Within r²SCAN+rVV10, Ga₃LiAs₂Se₂ (P4̄m2) is found to have a density of 4.79 g/cm³, an energy above competing phases of 13 meV/atom and a cohesive energy of 3.51 eV/atom. Within r²SCAN, cerium tin oxide (Ce₄Sn₃O₄) (Amm2) is found to have a density of 6.63 g/cm³, an energy above competing phases of 40 meV/atom, a cohesive energy of 5.84 eV/atom and a states at Fermi level of 0.51 per eV per atom. Within r²SCAN+rVV10, Ba3Bi2O (Cmcm) is found to have a density of 6.67 g/cm³, an energy above competing phases of 58 meV/atom, a cohesive energy of 4.09 eV/atom and a states at Fermi level of 0.19 per eV per atom. barium samarium tungsten oxide (BaSm₂W₄O₁₆) (C2/c) was studied in HSE06, where its density equals 7.17 g/cm³ and its energy above competing phases equals 18 meV/atom. GdHCl₂ (P6₃/mmc) was studied in r²SCAN+rVV10, where its density equals 4.75 g/cm³, its energy above competing phases equals -34 meV/atom and its cohesive energy equals 4.40 eV/atom. Within GGA-PBEsol, chromium rhodium nitride (Cr₃RhN) (Pm3̄m) is found to have a density of 8.40 g/cm³, an energy above competing phases of 28 meV/atom and a states at Fermi level of 1.13 per eV per atom. Ti₃C₂N (Immm) was studied in r²SCAN, where its density equals 5.08 g/cm³, its energy above competing phases equals -5 meV/atom, its cohesive energy equals 7.02 eV/atom and its states at Fermi level equals 0.25 per eV per atom. Within GGA-PBEsol, BiInO2 (P63/mmc) is found to have a density of 8.87 g/cm³, an energy above competing phases of 35 meV/atom and a states at Fermi level of 0.15 per eV per atom. Ba8Sr7Bi8ZnIn8O48 (P1) was studied in B3LYP, where its density equals 7.08 g/cm³. Y2Zn2Te (R-3m) was studied in r²SCAN, where its density equals 5.98 g/cm³, its energy above competing phases equals 5 meV/atom, its cohesive energy equals 3.59 eV/atom and its states at Fermi level equals 0.76 per eV per atom. Within r²SCAN, magnesium zirconium molybdenum oxide (MgZrMo₃O₁₂) (Pna2₁) is found to have a density of 3.25 g/cm³, an energy above competing phases of -6 meV/atom and a cohesive energy of 5.96 eV/atom. Within r²SCAN, eta-Ni₂Mo₄C is found to have a density of 9.61 g/cm³, an energy above competing phases of -11 meV/atom, a cohesive energy of 5.73 eV/atom and a states at Fermi level of 0.66 per eV per atom.